Computed values

Q: What does optB86b-vdW give for SnGaMn in No. 139 (AFM, alternating (100) planes)?
A: The total magnetic moment per atom is 0.00 Bohr magnetons per atom.

Task: estimate the mBEEF result for RuTi2O6 in P312 (+1.5% biaxial strain in the (0001) plane, other dimensions held).
Answer: total magnetic moment per atom 0.22 Bohr magnetons per atom

Task: estimate the r²SCAN result for AuFe2Y3 in No. 123 (at the lattice parameters of Y3Ru2Au).
Answer: total magnetic moment per atom 0.49 Bohr magnetons per atom

Q: What does r²SCAN give for Pd6FeSb in No. 123 (-1.5% biaxial strain parallel to (001))?
A: The total magnetic moment per atom is 0.59 Bohr magnetons per atom.